Calculated properties

When the reaction O-H* + Ru(tmm)(CO)3 → O-Ru(CO)3(tmm·H)* (Ru(tmm)(CO)3 = tricarbonyl(trimethylenemethane)ruthenium) at a full inhibitor layer of butyltrihydroxysilane (bound by Si(nBu)(OH)3 + H* → SiC4H11O2* + H2O; 2.8 per nm²), less one molecule per cell, on amorphous SiO2 with 4.1 OH/nm² (lateral cell area 1.45 nm², under 10 Pa of gas) is calculated with transition-state theory on r2SCAN+rVV10 (remark: not checked against measurements; one patch of a glass that a learned potential made; the slab has a lower form; with estimated vibrations), the Arrhenius activation energy E_a with the adsorbed state as initial state, T = 250 °C is 0.87 eV, the log10 of the first-order pre-exponential factor for reaction of the adsorbed species in s⁻¹ at 250 °C is 11.9, the log10 of the first-order rate constant for reaction of the adsorbed species, in s⁻¹, at 250 °C is 3.5, the log10 of the backward rate constant (s⁻¹) at 250 °C is 4.1 and the log10(r_fwd / s⁻¹) per site at 250 °C, reverse reaction neglected is -4.6. We ran transition-state theory on optB88-vdW//r2SCAN+rVV10 on the reaction [C4H7O]H* + RuO4 → [C4H7O]ORuO2(OH)* at a full inhibitor layer of butanal (bound by butanal → C4H8O*; 0.9 per nm²) on amorphous Si3N4 with 4.3×10¹⁴ cm⁻² NH2 and 4.3×10¹⁴ cm⁻² NH (lateral cell area 1.16 nm², under 10 Pa of gas) (remark: not checked against measurements; its edge-sharing tetrahedra may be unusually reactive; one patch of a glass that a learned potential made; the slab has a lower form; with estimated vibrations) and found that its Arrhenius activation energy E_a with the adsorbed state as initial state, T = 250 °C is 0.45 eV, its log10 of the first-order rate constant for reaction of the adsorbed species, in s⁻¹, at 250 °C is 8.3, its log10 of the backward rate constant (s⁻¹) at 250 °C is -2.2 and its log10 of the reactive sticking coefficient at 250 °C is -0.4. We ran transition-state theory on rev-vdW-DF2//r2SCAN+rVV10 on the reaction Hf(MeCp)2Me(OMe) → Hf(MeCp)2(OMe)* + Me* (Hf(MeCp)2Me(OMe) = methoxo(methyl)bis(methylcyclopentadienyl)hafnium) at a full inhibitor layer of butanethiol (bound by BuSH → C4H9S* + ½ H2; 5.7 per nm²) on Ru (0001), bare (lateral cell area 1.57 nm², under 10 Pa of gas) (remark: not checked against measurements; a surface atom is drawn up, over an unknown barrier; from a constrained structure, not a true saddle; the inhibitors move aside, over an unknown barrier; with estimated vibrations) and found that its Arrhenius activation energy E_a with the adsorbed state as initial state, T = 250 °C is 6.70 eV, its log10 of the first-order rate constant for reaction of the adsorbed species, in s⁻¹, at 250 °C is -54.2 and its log10 of the reactive sticking coefficient at 250 °C is -68.9.